{"compound": "Al2CNOSc", "space_group": "R-3m", "method": "HSE06", "calculated smallest valence-to-conduction band separation at the same k-point [eV]": 1.91, "calculated Eg (with SOC) [eV]": 1.09}
{"compound": "La6O12Os", "space_group": "R-3", "method": "HSE06", "calculated smallest valence-to-conduction band separation at the same k-point [eV]": 1.52}
{"compound": "Na2O5OsSr", "space_group": "Immm", "method": "r²SCAN", "calculated smallest valence-to-conduction band separation at the same k-point [eV]": 0.29, "calculated Eg (with SOC) [eV]": 0.23}
{"compound": "BeErF6Rb", "space_group": "P2_1/m", "method": "HSE06", "remark": "4f levels left out", "calculated smallest valence-to-conduction band separation at the same k-point [eV]": 9.98}
{"compound": "Co2O9RuSr3", "space_group": "P1", "method": "HSE06", "calculated smallest valence-to-conduction band separation at the same k-point [eV]": 0.93}
{"compound": "Mg2S4Te", "space_group": "Fdd2", "method": "HSE06", "calculated smallest valence-to-conduction band separation at the same k-point [eV]": 1.96, "calculated Eg (with SOC) [eV]": 1.49, "calculated SOC-corrected minimum direct gap [eV]": 1.72}
{"compound": "AsCa3O6", "space_group": "Cmc2_1", "method": "HSE06", "calculated smallest valence-to-conduction band separation at the same k-point [eV]": 2.46}
{"compound": "sodium iodide", "space_group": "Fm-3m", "method": "GW (G0W0@r²SCAN)", "calculated smallest valence-to-conduction band separation at the same k-point [eV]": 6.23, "quasiparticle renormalization factor Z at the VBM": 0.81, "Z(CBM)": 0.85, "calculated Eg (with SOC) [eV]": 5.89, "calculated SOC-corrected minimum direct gap [eV]": 5.89, "measured": "band gap 5.9 eV"}
{"compound": "Cl2H2I2U", "space_group": "C2/m", "method": "HSE06", "calculated smallest valence-to-conduction band separation at the same k-point [eV]": 3.08}
{"compound": "NiMoF6", "space_group": "R-3", "method": "HSE06", "calculated smallest valence-to-conduction band separation at the same k-point [eV]": 2.33}
{"compound": "O3PtRa", "space_group": "P6_3mc", "method": "HSE06", "calculated smallest valence-to-conduction band separation at the same k-point [eV]": 3.76, "calculated Eg (with SOC) [eV]": 3.53, "calculated SOC-corrected minimum direct gap [eV]": 3.59}
{"compound": "Li2Mg[B6O7(OH)6]2·2H2O", "space_group": "P-1", "method": "HSE06", "calculated smallest valence-to-conduction band separation at the same k-point [eV]": 8.01, "calculated Eg (with SOC) [eV]": 7.96}
{"compound": "Tl2YNpSe4", "space_group": "P2/m", "method": "r²SCAN+rVV10", "calculated smallest valence-to-conduction band separation at the same k-point [eV]": 1.08, "calculated Eg (with SOC) [eV]": 0.90}
{"compound": "RaPb2BrF5", "space_group": "P4/nmm", "method": "HSE06", "calculated smallest valence-to-conduction band separation at the same k-point [eV]": 4.42, "calculated Eg (with SOC) [eV]": 3.91, "calculated SOC-corrected minimum direct gap [eV]": 4.08}
{"compound": "GdHOSe", "space_group": "P2_1/m", "method": "HSE06", "calculated smallest valence-to-conduction band separation at the same k-point [eV]": 3.79}
{"compound": "C22H26N4O4", "space_group": "P-1", "method": "r²SCAN+rVV10", "calculated smallest valence-to-conduction band separation at the same k-point [eV]": 4.46}
{"compound": "CoS4Ti2", "space_group": "C2/m", "method": "HSE06", "calculated smallest valence-to-conduction band separation at the same k-point [eV]": 0.54}
{"compound": "TaTe4I", "space_group": "P-1", "method": "HSE06", "calculated smallest valence-to-conduction band separation at the same k-point [eV]": 0.68, "calculated Eg (with SOC) [eV]": 0.57, "calculated SOC-corrected minimum direct gap [eV]": 0.58}
{"compound": "Ce2K3S6Sc", "space_group": "C2/m", "method": "r²SCAN+rVV10", "calculated smallest valence-to-conduction band separation at the same k-point [eV]": 0.61}
{"compound": "Ag3NpRh2S6", "space_group": "C2/m", "method": "HSE06", "calculated smallest valence-to-conduction band separation at the same k-point [eV]": 1.10}
{"compound": "C14H12O8S", "space_group": "P-1", "method": "r²SCAN+rVV10", "calculated smallest valence-to-conduction band separation at the same k-point [eV]": 3.49}
{"compound": "C16H18OS", "space_group": "P-1", "method": "HSE06", "calculated smallest valence-to-conduction band separation at the same k-point [eV]": 4.93, "calculated Eg (with SOC) [eV]": 4.91}
{"compound": "Cs3F6Np", "space_group": "C2/m", "method": "HSE06", "calculated smallest valence-to-conduction band separation at the same k-point [eV]": 2.25}
{"compound": "O6RhSbSr2", "space_group": "P2_1/c", "method": "HSE06", "calculated smallest valence-to-conduction band separation at the same k-point [eV]": 2.03, "calculated Eg (with SOC) [eV]": 2.00, "calculated SOC-corrected minimum direct gap [eV]": 2.00}
{"compound": "F6RhSrTl", "space_group": "Imma", "method": "HSE06", "calculated smallest valence-to-conduction band separation at the same k-point [eV]": 3.22, "calculated Eg (with SOC) [eV]": 3.07, "calculated SOC-corrected minimum direct gap [eV]": 3.23}
{"compound": "F6LiW", "space_group": "P-1", "method": "HSE06", "calculated smallest valence-to-conduction band separation at the same k-point [eV]": 2.14}
{"compound": "C4H12AlLi", "space_group": "P2_1/c", "method": "HSE06", "calculated smallest valence-to-conduction band separation at the same k-point [eV]": 5.85, "calculated Eg (with SOC) [eV]": 5.85}
{"compound": "LiCmMo2O8", "space_group": "I-4", "method": "r²SCAN", "calculated smallest valence-to-conduction band separation at the same k-point [eV]": 3.12}
{"compound": "AsBe2H2Li", "space_group": "P2_1/m", "method": "r²SCAN", "calculated smallest valence-to-conduction band separation at the same k-point [eV]": 3.48}
{"compound": "LiCaUS4", "space_group": "Imma", "method": "HSE06", "calculated smallest valence-to-conduction band separation at the same k-point [eV]": 2.42}
{"compound": "CrLa3O12Ti3", "space_group": "P1", "method": "HSE06", "calculated smallest valence-to-conduction band separation at the same k-point [eV]": 3.32}
{"compound": "Cs2PaI4Cl2", "space_group": "C2/m", "method": "HSE06", "calculated smallest valence-to-conduction band separation at the same k-point [eV]": 3.23}